Q: What does RPBE on rescaled r2SCAN geometries give for an isolated [100] nanowire with a diameter of 0.44 nm, made of iridium monosilicide (IrSi) [Pnma] (Ir₃Si₃ per period, 6 atoms in total) (remark: partly reconstructed from the ideal cut)?
A: The electronic DOS per atom at the Fermi energy (smearing applied, Fermi energy in the bandgap) is 0.215 states/(eV atom).